Simulation summary

bilayer of α-In2Se3-type Al2Se3 (fourfold side up) on α-In2Se3-type Al2Se3 (fourfold side down) in AbBcA BcAaB stacking, sites lettered from the bottom, anions in capitals
functional: rev-vdW-DF2
remark: not checked against measurements
rigid-layer shear (C) mode frequency: 15.1 cm-1
interlayer breathing mode frequency in the rigid-layer approximation: 26.4 cm-1